[the mean of r2SCAN and BEEF-vdW] oxygen on a monolayer of Ru on Ir on Re(0001) at +8% strain: O adatom adsorption energy (1/4 ML) = -3.41 eV, out-of-plane O vibration frequency at 1/4 monolayer = 380 cm⁻¹, energy to exchange the top two layers with adsorbed oxygen = 0.20 eV per atom
[r2SCAN] substitutional Ga on Si site 3 of plane 5, with 4 Si nearest neighbors, in sample 8 of an amorphous Ti0.50Si0.50 contact to Si: excess volume introduced by the dopant = 0.552 Å^3, remaining energy difference once the dopant is removed = 0.00033 eV, residual volume change after dopant removal (absolute value) = 0.12 Å^3
[the mean of r2SCAN and BEEF-vdW] chemisorbed O on 1 ML Pt/Au(111): O adatom adsorption energy (1/4 ML) = -1.51 eV, adsorption energy of oxygen on increasing the coverage from 1/4 to 1/2 ML = -0.93 eV, O adsorption energy (θ = 1/2 → 1 ML) = 0.371 eV, Φ(1/4 ML) − Φ(clean) = -0.081 eV, out-of-plane O vibration frequency at 1/4 monolayer = 386 cm⁻¹, energy to exchange the top two layers with adsorbed oxygen = 0.39 eV per atom
[PET-MAD (a learned potential, unrelaxed)] S for Ge in plane 2 (site 5, with 4 Si as neighbours) at a contact of amorphous Ti0.50(Si,Ge)0.50 on Si0.5Ge0.5, wide sample 1: segregation energy relative to the bulk = -0.61 eV
[r2SCAN (VASP)] atomic oxygen on a -4.5% strained Ir(111) surface: O adatom adsorption energy (1/4 ML) = -1.47 eV, adsorption energy of oxygen on increasing the coverage from 1/4 to 1/2 ML = -0.981 eV, Φ(1/4 ML) − Φ(clean) = 0.47 eV, out-of-plane O vibration frequency at 1/4 monolayer = 550 cm⁻¹
[r2SCAN (VASP, relaxed)] B-doped a-Ti0.50(Si,Ge)0.50/Si0.5Ge0.5 interface (sample 1, dopant on Si site 2 of the film, next to 2 Ti, 3 Ge and 2 Si): segregation energy relative to the bulk = -0.468 eV, ΔSBH for electrons = 0.153 eV, excess volume introduced by the dopant = -7.37 Å^3
[the mean of r2SCAN and BEEF-vdW] oxygen on Pd(111) at +5% strain: O adatom adsorption energy (1/4 ML) = -1.51 eV, adsorption energy of oxygen on increasing the coverage from 1/4 to 1/2 ML = -0.97 eV, out-of-plane O vibration frequency at 1/4 monolayer = 369 cm⁻¹, energy to exchange the top two layers with adsorbed oxygen = 0.00 eV per atom
[CCSD(T) at the basis limit] Al(CH3) insertion into H3Si-SiH3: insertion barrier height = 86.47 kJ mol⁻¹, energy of reaction = -110.28 kJ mol⁻¹, triplet energy of the inserting species relative to its singlet = 205.22 kJ mol⁻¹
[a tunnelling model on r2SCAN (VASP, relaxed)] Sb-for-Si substitution in layer 2 of a-Ti0.50Si0.50/Si interface sample 17 (site 4, NN: 3 Ti + 3 Si): log₁₀ of the contact resistance-area product in Ω·cm² = -9.32
[PET-MAD (a learned potential)] a-SiO2 model A O diffusion path O→Si⁴⁺→O (site 3, θ(Si-O-Si) = 119° and 126°): energy change ΔE of the diffusion jump = -0.605 eV, migration barrier = 1.45 eV
[PET-MAD (a learned potential)] Pb hopping along Ge(for Si⁴⁺)-O-Sn(for Si⁴⁺) in amorphous SiO2, model A (across 18: Si-O-Si 132°): defect formation energy E_form, taking the atom in crystalline silicon as the reference = -0.523 eV, energy change ΔE of the diffusion jump = -1.01 eV
[HSE06] Si hop via Si(0)–Ge_Si–O, with Ge in place of Si(III), at the (001) Si/SiO2 boundary (model A, entry no. 1: r_Si–Si = 2.39 Å, θ_Si–O–Si = 118°): defect formation energy E_form, taking the atom in crystalline silicon as the reference = 3.58 eV, energy change ΔE of the diffusion jump = -0.330 eV, migration barrier = 1.22 eV
[PET-MAD (a learned potential)] carbon diffusion step along C–C–C on the Si(III), O and Si(IV) positions, respectively, at the interface between (111) silicon and SiO2 (model A, across site no. 41, where the Si–O–Si angle is 159°): energy change ΔE of the diffusion jump = 0.000 eV, migration barrier = 1.97 eV
[BEEF-vdW (VASP)] atomic oxygen on a +4.8% strained Ni(111) surface: O adatom adsorption energy (1/4 ML) = -2.35 eV, out-of-plane O vibration frequency at 1/4 monolayer = 424 cm⁻¹
[PET-MAD (a learned potential)] Σ11(113) grain boundary in Mo with C at interstitial site 1, S at interstitial site 3 and a vacancy at the most open host site: energy of segregation per defect = -0.803 eV, E_GB = 1.88 J m⁻², excess volume = 1.01 Å
[r2SCAN] substitutional As on Si site 10 (4 Ti and 4 Si neighbors) in the film of the amorphous Ti0.50Si0.50/Si contact (sample 6): excess volume introduced by the dopant = 1.98 Å^3, remaining energy difference once the dopant is removed = 0.0016 eV, residual volume change after dopant removal (absolute value) = 0.24 Å^3
[r2SCAN (VASP, relaxed)] C at film void site 3 (neighbors Ti ×1, Si ×4) in a-Ti0.50Si0.50/Si contact stack sample #2: segregation energy relative to the bulk = -0.307 eV, ΔSBH for electrons = 0.0398 eV, excess volume introduced by the dopant = 10.2 Å^3
[r2SCAN (VASP, on a learned potential's structure)] (NH)_O→Si⁴⁺→(CH2)_O hop of O at the Si(001)–SiO2 interface (model B, around no. 23, θ(Si–O–Si) = 151°, 169°): energy change ΔE of the diffusion jump = -2.13 eV, migration barrier = 1.46 eV
[r2SCAN (CP2K, on a learned potential's structure, spin orbit: False)] As making the Si(0)-Si(+3)-O diffusion jump at the (111)-oriented Si/SiO2 boundary strained by -8.5% (total charge -1, structural model A, entry no. 13: 2.34 Å Si-Si bond, 133° Si-O-Si angle): E_f (relative to the atom in c-Si and the same-charge host) = 1.31 eV, energy change ΔE of the diffusion jump = 4.73 eV
[PET-MAD (a learned potential)] (10-13) ruthenium grain boundary with the atom at the spacious site removed: energy of segregation per defect = 0.342 eV, E_GB = 2.49 J m⁻², excess volume = 0.670 Å
[r2SCAN] Mo Σ9(114) GB with interstitial O at site 2: energy of segregation per defect = -1.89 eV, E_GB = 0.675 J m⁻², excess volume = 0.488 Å, specific resistance AR = 0.964 fΩ m²
[r2SCAN (VASP, relaxed, spin orbit: False)] Sb-doped a-Ti0.50(Si,Ge)0.50/Si0.5Ge0.5 contact (sample 3, dopant on Ge site 3 in plane 4, with 3 Ge and 1 Si neighbors): segregation energy relative to the bulk = -0.598 eV, ΔSBH for electrons = -0.635 eV, excess volume introduced by the dopant = 11.7 Å^3
[kinetic Monte Carlo on BEEF-vdW (VASP)] oxygen on Pt(111) at +2% strain, after 300 L of O2 at 600 K: surface coverage of O atoms = 0.14 ML
[r2SCAN (CP2K, on a learned potential's structure)] a Σ11(113) grain boundary in Cu: specific resistance AR = 0.06252 fΩ m²